DFT results

BaCu2Ni2F12 (Pn-3) by r²SCAN+U -> bulk modulus 50 GPa
cobalt nickel germanide CoNi2Ge2 (Pmn2_1) by DFT (r2SCAN) -> volume 12.5 Å³ per atom
zinc nickel oxide ZnNi4O5 (C2/m) by r²SCAN+U -> energy of formation -1.30 eV per atom
copper gold selenide CuAu5Se3 (P-1) by r²SCAN+rVV10 -> calculated band gap 0.00 eV
tungsten iron silicide WFe5Si2 (P-4m2) by DFT (r2SCAN) -> density 8.89 g/cm³, cohesive energy 5.14 eV/atom, states at Fermi level 0.651 per eV per atom
Co-Rh-Zn-Al compound Co3Rh4ZnAl4 (P4/mmm) by DFT (r2SCAN) -> density 8.32 g/cm³, energy above competing phases 40 meV/atom, cohesive energy 5.06 eV/atom, states at Fermi level 0.43 per eV per atom
francium tin telluride Fr4SnTe4 (I-42m) by hybrid DFT (HSE06) -> calculated band gap 2.22 eV
Mn2AlO2F3 (Cm) by r²SCAN+U -> calculated band gap 1.84 eV
Mn2IrPt (P4/mmm), (111) surface by DFT (r2SCAN) -> surface energy 2.05 J/m²
lanthanum indium oxide LaIn3O6 (P2_1/c) by DFT (r2SCAN) -> net moment 0.00 μB per atom
barium nickel titanium oxide BaNiTiO4 (P1) by r²SCAN+U -> energy of formation -2.76 eV per atom
palladium selenide Pd2Se3 (C2/c), spin-paired calculation by r²SCAN+rVV10 -> density 7.42 g/cm³, cohesive energy 3.71 eV/atom, states at Fermi level 0.445 per eV per atom
O10SiSn4 (P2_1) by r²SCAN+rVV10 -> net moment 0.00 μB per atom
yttrium magnesium gallium oxide YMgGaO4 (Pnma) by DFT (r2SCAN) -> density 4.68 g/cm³, cohesive energy 5.86 eV/atom
CmPS3 (P2_12_12_1) by r²SCAN+rVV10 -> density 5.99 g/cm³, energy above competing phases 125 meV/atom, cohesive energy 4.57 eV/atom
trilithium arsenate (Pmn2_1) by DFT (r2SCAN) -> density 3.20 g/cm³, energy above competing phases -146 meV/atom, cohesive energy 4.46 eV/atom [measured: density = 3.07 g/cm³ (orthorhombic, 288 K)]
AgFeO4Se (P-1) by r²SCAN+U+rVV10 -> energy of formation -0.98 eV per atom
tricopper germanide (Pm-3m) by DFT (r2SCAN) -> volume 12.4 Å³ per atom
magnesium rhodium zinc boride Mg2Rh5ZnB2 (P4/mbm) by DFT (r2SCAN) -> shear modulus 93 GPa, Young's modulus 240 GPa
TaW2N5 (Pc) by DFT (r2SCAN) -> energy of formation -0.67 eV per atom
tin oxide Sn2O (C222) by r²SCAN+rVV10 -> energy of formation -0.79 eV per atom
yttrium manganese iron oxide Y4MnFe3O12 (P2_1/c) by hybrid DFT (HSE06) -> calculated band gap 2.18 eV
aluminum titanium selenide AlTiSe3 (Pm) by r²SCAN+rVV10 (remark: the magnetic order is undecided) -> net moment 0.20 μB per atom
InSnSiSb (Pc) by r²SCAN+rVV10 -> calculated least direct gap 0.10 eV
La3B2 (P4/mbm), no spin by DFT (r2SCAN) -> energy of formation -0.29 eV per atom
rhodium tin germanide Rh2Sn6Ge (P-3m1) by DFT (r2SCAN) -> density 7.46 g/cm³, energy above competing phases 26 meV/atom, cohesive energy 4.06 eV/atom, states at Fermi level 0.27 per eV per atom
palladium scandium aluminum telluride PdScAlTe5 (P-3m1) by r²SCAN+rVV10 -> volume 28.4 Å³ per atom
Ca2YFe6As6 (I4/mmm), double counting: fixed, bands: pbesol, kelvin: 600 by PBEsol+DMFT at 600 K with a fixed double counting -> magnetic ions' share of the states at the poorer edge of the gap by DMFT, taken as 0 if there is no gap or a wide band sets it 0.00 %
Ge2O5Pd3 (C2/m) by DFT (r2SCAN) (remark: the magnetic order is undecided) -> net moment 0.05 μB per atom
Pd2SSe (Ama2) by r²SCAN+rVV10 -> energy of formation -0.42 eV per atom
copper magnesium indium sulfide Cu2MgIn2S5 (Cm) by hybrid DFT (HSE06) -> calculated least direct gap 1.26 eV
Al2O6Se (P2_12_12) by hybrid DFT (HSE06) -> energy of formation -1.95 eV per atom